Simulation summary

r²SCAN+D3(BJ)-ATM run on rhombohedral Ba3LaO9Y3 (R3) finished: mean electronic dielectric constant ε∞ = 3.912, directionally averaged long-wavelength refractive index = 1.978, optical birefringence (extraordinary minus ordinary) = 0.016
GGA-PBEsol run on monoclinic Au4CaSrY2Zn4 (C2/m), -2.4% (001) biaxial strain finished: average volume per atom = 21.1 Å3/atom
GGA-PBEsol run on rhombohedral H6MnNa3 (R-3), -2.4% (11-20) biaxial strain finished: highest spin magnetic moment among all atomic sites = 1.671 μB, strain energy = 2.496 meV/atom, mean in-plane stress (negative in compression) = -1.632 GPa
PET-OMat-S (machine-learned potential) run on orthorhombic BCRu4Sc2Si2 (Amm2), at the lattice parameters of Sc2Co4BCSi2 (remark: without LO-TO splitting) finished: highest optical phonon frequency at Γ = 764 cm-1
r²SCAN run on monoclinic AlCaCl4F2In (C2) finished: mean electronic dielectric constant ε∞ = 2.819, directionally averaged long-wavelength refractive index = 1.679
PBEsol+DMFT run on tetragonal AlGaMn (P42/mmc) finished: highest long-lived on-site d-electron moment in the paramagnetic (PM) phase = 1.213 μB, maximum instantaneous local moment of a d shell = 2.225 μB, QP mass enhancement = 2.674
r²SCAN run on monoclinic As2BaGeO8 (C2/m), -1% (001) biaxial strain finished: minimum optical phonon frequency ω_min at the Γ point (imaginary modes negative) = 70.50 cm-1, mean electronic dielectric constant ε∞ = 3.121, directionally averaged long-wavelength refractive index = 1.767
r²SCAN run on trigonal As5In6Sb (P3m1) finished: minimum optical phonon frequency ω_min at the Γ point (imaginary modes negative) = 25.98 cm-1, average κL at 300 K = 13.52 W/m-K, basal-plane (⊥ c) lattice thermal conductivity at T = 300 K = 14.73 W/m-K, isotopically pure lattice thermal conductivity κ_pure at 300 K, averaged over x, y and z = 13.55 W/m-K
PET-MAD-S 1.6 (machine-learned potential) run on Hf3NbC4 (P4/mmm) finished: elastic stiffness coefficient c44 = 146.8 GPa, polycrystalline Poisson's ratio ν (Hill average) = 0.198, longitudinal wave speed cL in a polycrystal = 6.353 km/s, transverse elastic wave velocity in the polycrystal = 3.901 km/s, θD from the mean sound velocity = 558.1 K
r²SCAN run on trigonal As2Ba2Sr (P-3m1), -0.75% (0001) biaxial strain finished: average volume per atom = 36.4 Å3/atom
HSE run on tetragonal MgO2Sr (P4/nmm), at the lattice parameters of BaMgO2 finished: theoretical Eg^dir = 4.344 eV
WC run on monoclinic GaInO8V2 (C2/m) (remark: doubtful: it includes the strain energy of another functional's geometry) finished: heat of formation = -2.15 eV per atom